First-principles data

With GW (G₀W₀@r2SCAN), we obtain for ZrTi$_{2}$Ni$_{3}$Si$_{3}$ (P3m1) (+3% (0001) biaxial strain, out-of-plane dimension fixed) a theoretical E$_{g}$^dir of 1.455 eV.